r2SCAN meta-GGA run on AgCo₂La₅ in I4/mcm finished: log moment slope with log volume = 2.23, hydrostatic bulk modulus = 37.2 GPa
r2SCAN meta-GGA run on YIr4B4 in P42/n finished: mean Bader charge (Y) = 1.89 e, mean Bader charge (Ir) = -0.63 e, mean Bader charge (B) = 0.16 e
r2SCAN meta-GGA run on GaNb₄Sb₂ in I4/mcm finished: nearest neighbours (Ga–Ga) = 2.49 Å, nearest neighbours (Nb–Ga) = 2.69 Å, nearest neighbours (Nb–Sb) = 2.85 Å
r2SCAN meta-GGA run on Pt₆RhFe in P4/mmm finished: reflectance (450 nm) = 70 %, reflectance (550 nm) = 70 %, reflectance (633 nm) = 70 %, reflectance (650 nm) = 70 %
r²SCAN+U+rVV10 run on CrCu₂KCl₈ in P-1 finished: nearest neighbours (Cu–Cl) = 2.28 Å, nearest neighbours (Cr–Cl) = 2.34 Å, nearest neighbours (K–Cl) = 3.22 Å
r2SCAN meta-GGA run on MnPd15Sn4 in P4/mmm finished: resistivity times mean free path along worst axis = 47.3 ×10⁻¹⁶ Ω m², spin polarisation of current = 10 %
r²SCAN+U shifted to the HSE06 gap run on BiMg2FeO6 in R3 finished: theoretical onset above band gap = 0.46 eV, onset of direct absorption at 10 per μm = 3.25 eV, direct absorption at 589 nm = 0.00 per μm, efficiency of an ideal solar cell 0.5 μm thick by direct absorption = 4.4 %
r2SCAN meta-GGA run on Ta₂RaO₆ in Pbam finished: mean electron effective mass = 1.30 electron masses
r2SCAN meta-GGA run on RuMoVNb in P4mm finished: nearest neighbours (V–Mo) = 2.63 Å, nearest neighbours (V–Ru) = 2.69 Å, nearest neighbours (Nb–Ru) = 2.72 Å
r2SCAN meta-GGA run on Co₄TaSc₃ in P4/mmm finished: states at Fermi level with spin-orbit coupling = 0.42 per eV per atom, cohesive energy with spin-orbit coupling = 5.05 eV/atom
r2SCAN meta-GGA run on B2 AuCs finished: electron density of states mass = 0.63 m_e, effective density of conduction states at 300 K = 1.3e+19 per cm³, distance to the next conduction band = 2.93 eV, hole mass = 0.24 m_e, hole density of states mass = 0.22 m_e, effective density of valence states at 300 K = 2.6e+18 per cm³
r2SCAN meta-GGA run on Sn₂Zn₂Ca₂Ba in R-3m finished: colour CIELAB (L*) = 78, colour CIELAB (a*) = -1, colour CIELAB (b*) = -4, colour CIELAB (C*) = 4
r2SCAN meta-GGA run on NbThC₂ in Pnma finished: colour CIELAB (L*) = 72, colour CIELAB (a*) = 0.00, colour CIELAB (b*) = 1, colour CIELAB (C*) = 1
r²SCAN+rVV10 run on URb₂Te₂Se in C2/m finished: energy above hull = 0.0 meV/atom, cohesive energy = 3.90 eV/atom, density = 5.50 g/cm³
r2SCAN meta-GGA run on monoclinic NbAlO₄ finished: r2SCAN gap without the coupling = 4.04 eV
r2SCAN meta-GGA run on AuPtBa₂ in Fm-3m finished: absorption of a small sphere in water (400 to 700 nm) = 14 μm²/μm³, absorption of a small sphere in water (700 to 1350 nm) = 15 μm²/μm³
r2SCAN meta-GGA run on Bi₂TeO₅ in P2₁/c finished: hole mass (at 12° from [101]) = 1.4 m_e, hole mass (along b) = 5.4 m_e, hole mass (at 4° from [10−1]) = 13 m_e
r²SCAN+rVV10 run on MnTe₂ in R-3m finished: reflectance (450 nm) = 41 %, reflectance (550 nm) = 45 %, reflectance (633 nm) = 45 %, reflectance (650 nm) = 45 %
r2SCAN meta-GGA run on Sr2CaNpO6 in P21/c finished: site moments (Np) = 1.01 μB
r2SCAN meta-GGA run on AgHgC₂O₆ in C2/c finished: electrons per atom (filled shells, Ag 4d) = 9.5, band centre from the valence band top (filled shells, Ag 4d) = -2.55 eV, electrons per atom (filled shells, Hg 5d) = 9.9, band centre from the valence band top (filled shells, Hg 5d) = -5.08 eV, electrons per atom (filled shells, C 2p) = 1.4, band centre from the valence band top (filled shells, C 2p) = -6.62 eV
r2SCAN meta-GGA run on IrY₃ in Pnma finished: colour CIELAB (L*) = 74, colour CIELAB (a*) = 3, colour CIELAB (b*) = 3, colour CIELAB (C*) = 4
r²SCAN+rVV10 run on Cs3RhO3 in Cmcm finished: energy above hull = 16 meV/atom, cohesive energy = 3.66 eV/atom, density = 5.27 g/cm³
r2SCAN meta-GGA run on FeP₄ in C2/c finished: mean electron effective mass = 0.83 electron masses
r2SCAN meta-GGA run on MoCo₂Si in P4/mmm finished: formation energy = -0.21 eV per atom
r2SCAN meta-GGA run on Cu₂Ni₂Ca₃As₄ in P-3m1 finished: mean interband ε2 from 800 to 2500 nm = 13
r2SCAN meta-GGA run on inverse Heusler CoFe₂Ti finished: magnetisation = 1.20 T, spin polarisation at Fermi level = 22 %
r²SCAN+U shifted to the HSE06 gap run on ludwigite-type Ni₂MnO₅B finished: theoretical onset above band gap = 0.03 eV, onset of direct absorption at 10 per μm = 4.00 eV, direct absorption at 589 nm = 0.00 per μm, efficiency of an ideal solar cell 0.5 μm thick by direct absorption = 7.4 %
r2SCAN meta-GGA run on SnAuMg₂Sr in I4mm finished: interband ε2 (3 eV) = 8.4, interband ε2 (5 eV) = 5.3
r2SCAN meta-GGA run on Na5YbTaP4 in Cc finished: mean Bader charge (Na) = 0.82 e, mean Bader charge (Yb) = 1.44 e, mean Bader charge (Ta) = 1.46 e, mean Bader charge (P) = -1.75 e
r2SCAN meta-GGA run on Ni8Ge2Si in C2/m finished: field gradient Vzz (Ge) = 6.12 ×10²¹ V/m², field gradient's asymmetry (Ge) = 0.72, quadrupole coupling size (Ge) = 29.0 MHz, highest NQR line (Ge) = 4.62 MHz, field gradient Vzz (Si) = -2.00 ×10²¹ V/m², field gradient's asymmetry (Si) = 0.35
r2SCAN meta-GGA run on Ba3PaO6 in R-3 finished: field gradient Vzz (Ba) = -5.54 ×10²¹ V/m², field gradient's asymmetry (Ba) = 0.49, quadrupole coupling size (Ba) = 31.6 MHz, highest NQR line (Ba) = 16.4 MHz
r²SCAN+U shifted to the HSE06 gap run on MoP₂O₇ in P2₁/c finished: theoretical onset above band gap = 0.03 eV, onset of direct absorption at 10 per μm = 2.29 eV, direct absorption at 589 nm = 2.2 per μm, efficiency of an ideal solar cell 0.5 μm thick by direct absorption = 15.7 %